First-principles data

With r²SCAN, we obtain for an N dangling bond (backed by two Al and one Ga) with Se in place of the N near the interface of SiO2 on the polar faces of Al0.25Ga0.75N (1.0 Å into the Al0.25Ga0.75N from interface 2, the N face, (000-1), of Al0.25Ga0.75N against SiO2) (remark: one site in one model; shallow levels aren't counted) a stable charge state for EF from EV to EC in Al0.25Ga0.75N of 0.00 e.
Calculations on an N dangling bond (backed by two Si and one Al) with added H near the interface of Si3N4 on the polar faces of Al0.25Ga0.75N (1.1 Å into the amorphous Si3N4 from interface 1, the metal face, (0001), of Al0.25Ga0.75N against Si3N4) with r²SCAN (remark: one site in one model; shallow levels aren't counted; a lower structure may be missing) yield a stable charge state for EF from EV to EC in Al0.25Ga0.75N of 0.00 e.